compound; space group; case; method; remark; result
cubic CoGaAl; F-43m; -; optB86b-vdW; -; V/N 15 A^3/atom
monoclinic La2ScAlO6; C2/m; (100) plane strained biaxially by +3%; DFT-PBEsol; -; V/N 12 A^3/atom
monoclinic Ta3Si4C5Ge2; Cm; -; MACE-MPA-0 (machine-learned potential); -; V/N 13 A^3/atom
hexagonal Ba2Sc2CAs2; P-6m2; -; SevenNet-l3i5 (machine-learned potential); -; ΔHf -0.5 eV per atom
hexagonal AgMnO2; P63/mmc; same cell size and shape as AgCoO2; DFT-PBE; -; net magnetic moment μ 0.5 μB per atom
orthorhombic ordered Ta0.25Nb0.75Bi; Pmm2; -; DFT-PBEsol; -; V/N 23 A^3/atom
tetragonal TiTa; P4/mmm; -; DFT-PBE; -; V/N 18 A^3/atom
trigonal In2NAs; P3m1; -; DFT-PBE; doubtful; Fermi velocity averaged over the Fermi surface 3.177 10⁵ m/s